DFT results

formula & system & functional & shortest N-W distance [Å] & Bader charge of the N solute [e] & expansion normal to the boundary, relative to the clean one [Å] \\
\hline
N at the Σ5 (310)[001] symmetric tilt grain boundary in bcc W & interstitial, 1.26 solute atoms per nm² & r²SCAN & 2.00 & -1.54 & 0.08 \\